First-principles data

PET-OMAD-S (machine-learned potential) run on FeB-type TiSi (Pnma), (100) surface, 9.8 Å film finished: surface energy = 2.50 J/m²
PET-OMat-S+D3(BJ) (machine-learned potential) run on CdZnS2 (cadmium zinc sulfide) (P3m1), (11-20)-oriented surface, 9.8 Å thin film finished: surface energy = 0.49 J/m²
DFT-r2SCAN run on (11-20)-oriented ScCu2N2Cl surface (P-6m2), 7.9 Å thin film finished: surface energy = 0.59 J/m²
MS2 run on (10-10)-oriented 2H-GaP surface, 13.3 Å thin film (remark: doubtful: it includes the strain energy of another functional's geometry) finished: surface energy = 0.76 J/m² [observed: GaP (F-43m): surface energy 1.5 J/m² (single crystal, (110) face, indentation bend fracture)]
DFT (LDA) run on NiSb2 (Pnnm), (010) surface, 12.6 Å film finished: surface energy = 1.06 J/m²
DFT-PBEsol run on (0 1 0)-oriented GeSiN2O surface (Cc), 5.6 Å thin film finished: surface energy = 1.90 J/m²
MEAM (force field) run on CoNiAl2 intermetallic (Pmma), (1 0 0)-oriented surface, 8.1 Å thin film finished: surface energy = 1.58 J/m²
DFT-PBE run on (0 0 1)-oriented FeSi-type RuSi surface (P2_13), 9.5 Å thin film finished: surface energy = 2.10 J/m²
DFT-PBE run on (11-20)-oriented CoCuSbAs surface (P3m1), 3.8 Å thin film (remark: doubtful: it includes the strain energy of another functional's geometry) finished: surface energy = 0.79 J/m²
PET-OMat-S (machine-learned potential) run on (11-20)-oriented beta-CuCl surface, 7.4 Å thin film finished: surface energy = 0.02 J/m²
DFT-PBE run on (1 0 0)-oriented tetragonal Cu2CdGeSe4 surface, 14.3 Å thin film (remark: doubtful: it includes the strain energy of another functional's geometry) finished: surface energy = 0.68 J/m²
DFT-PBEsol run on Ti4CN (Cmmm), (100) surface, 3.5 Å film (remark: doubtful: it includes the strain energy of another functional's geometry) finished: surface energy = 2.89 J/m²
DFT-PBEsol run on scheelite SrWO4 (I41/a), (001) surface, 11.8 Å film finished: surface energy = 0.47 J/m²
DFT-r2SCAN run on AlSb (F-43m), (110) surface, 19.8 Å film (remark: doubtful: it includes the strain energy of another functional's geometry) finished: surface energy = 0.65 J/m²
DFT-PBEsol run on (1 0 0)-oriented β-Ga2O3 surface, 6.0 Å thin film finished: surface energy = 0.55 J/m²
PET-OMAD-S (machine-learned potential) run on HfMoAs4 (hafnium molybdenum arsenide) (Cm), (0 1 0)-oriented surface, 10.1 Å thin film finished: surface energy = 1.55 J/m²